When the (101) facet of Nb5Mo4Ru (P4/mmm) (12.5 Å film) is calculated with HSE06, the WF is 3.53 eV.
When the (001) facet of Nb2MoGe6 (C222) (13.4 Å film) is calculated with r2SCAN, the WF is 4.15 eV.
We ran r²SCAN+rVV10 on the (110) facet of Ta3WMo2 (P4/mmm) (6.8 Å film) and found that its WF is 4.83 eV.
We ran r2SCAN on the (10-10) facet of Zr6Al2P (P-62m) (6.5 Å film) and found that its WF is 3.75 eV.
We ran PBEsol+D3 on the (100) surface of MgGa2Al2 (I4/mmm) (4.1 Å film) and found that its WF is 4.18 eV.
We ran WC on the (001) facet of Fe2Al3 (I4/mmm) (7.1 Å film) and found that its WF is 3.09 eV.
We ran PBEsol on a neutral Te vacancy defect (site 2 of 9) in a sheet of Bi3InSb2Te9 (30-atom cell) (remark: doubtful) and found that its WF is 4.63 eV.
We ran optPBE-vdW on the (110) surface of TiIrZn2 (F-43m) (12.9 Å film) (remark: doubtful: the cells may differ in a second way, such as a distortion that only some of them made, so their differences needn't come from the stated change) and found that its WF is 4.49 eV.
We ran HSE06 on the (111) facet of NbW (Fd-3m) (7.4 Å film) and found that its WF is 3.42 eV.
We ran LDA on the (010) facet of Zr3MoRu2Si3 (Amm2) (17.7 Å film) and found that its WF is 4.18 eV.
When the (001) facet of TiCoAl (Cmcm) (10.0 Å film) is calculated with HSE12s, the WF is 4.12 eV.
When the (110) facet of VPd2Au2 (I4/mmm) (7.8 Å film) is calculated with optB88-vdW, the WF is 5.21 eV.
When the (001) facet of FeNi2 (Cmcm) (8.7 Å film) is calculated with r²SCAN+rVV10, the WF is 4.79 eV.
We ran v2-sregTM on the (11-20) surface of CaPtP (P-6m2) (22.1 Å film) and found that its WF is 3.99 eV.
We ran PBEsol on the (100) facet of Nb8V2Mo (C2/m) (15.1 Å film) and found that its WF is 4.05 eV.
We ran r²SCAN+rVV10 on the (100) facet of SrNiGe3 (I4mm) (4.3 Å film) and found that its WF is 3.89 eV.